First-principles data

| Compound | Symmetry | Functional | Remark | Energy of mixing from SnS2 and SnSe2 in the Fd-3m structure [meV/atom] |
|---|---|---|---|---|
| ordered SnSe<sub>1.75</sub>S<sub>0.25</sub> | R3m, No. 160 | WC | doubtful: it includes the strain energy of another functional's geometry | 1.954 |